Simulation summary

Bi2O2S (space group #139), (100) face, 3.8 Å thick film
functional: PBE
remark: doubtful: it includes the strain energy of another functional's geometry
surface energy: 0.26 J/m2

Pt2NbSi3 (space group #26), neutral Si vacancy (VSi) (next to 4 Nb and 2 Pt), 24-atom supercell, elemental reference states
functional: PET-OMat-S (machine-learned potential)
formation energy: 2.40 eV

VNaKF6 (space group #216), Ta replacing vanadium (Ta_{V}), substituted fraction x = 1/4
functional: MS2
remark: doubtful
density of states within about 0.4 eV of the Fermi level: 0.213 states/eV per atom
spin polarisation near the Fermi level: 99.92 %

rutile GeO2 (space group #136), (110) face, 12.7 Å thick film
functional: LDA
remark: doubtful: it includes the strain energy of another functional's geometry
surface energy: 1.27 J/m2

W2Se3Te (space group #156), Cr replacing W (CrW) (next to 3 Se and 3 Te), substituted fraction x = 1/8
functional: rev-vdW-DF2
remark: doubtful
lattice constant a: 3.351 Å
lattice constant c: 13.31 Å
mean distance from the doped site to its 6 nearest neighbours: 2.558 Å
change in volume per atom: -0.760 %

SnGe2 (space group P-6m2), neutral Ge interstitial, 36-atom cell
functional: PBE
largest shift of a host atom: 0.070 Å

InNaSe2 (space group #166), neutral Cu in an interstitial position (Cu_{i}), 28-atom supercell, elemental reference states
functional: PBEsol
formation energy: 1.06 eV

Ni2Fe3 (space group #12), (001) face, 5.5 Å thick film
functional: PBE
surface energy: 2.30 J/m2